Simulation summary

InAl7N8 (Cm), K on Al's site, an ordered alloy, on the 2a site with 4 N neighbours at a mean 1.91 Å; HSE06 hybrid DFT (remark: this charge state isn't settled); distance between K and its nearest neighbor N in the +1 charge state: 2.39 angstrom; displacement of K from the lattice site in charge state +1: 0.04 angstrom; distance between K and its nearest neighbor N in the -1 charge state: 2.36 angstrom; displacement of K from the lattice site in charge state -1: 0.17 angstrom; distance between K and its nearest neighbor N in the -2 charge state: 2.39 angstrom; displacement of K from the lattice site in charge state -2: 0.14 angstrom
wurtzite GaN (P63mc), K on Ga's site; DD-RSH-CAM; distance between K and its nearest neighbor N in the -2 charge state: 2.35 angstrom; displacement of K from the lattice site in charge state -2: 0.23 angstrom
α-Si3N4 (P31c, #159), substitutional K impurity at the Si site, 6c Wyckoff site, 4 N neighbors, mean distance 1.74 Å; DD-RSH-CAM (remark: this charge state isn't settled); distance between K and its nearest neighbor N in the -2 charge state: 2.50 angstrom; displacement of K from the lattice site in charge state -2: 2.24 angstrom; distance between K and its nearest neighbor N in the -3 charge state: 2.48 angstrom; displacement of K from the lattice site in charge state -3: 2.35 angstrom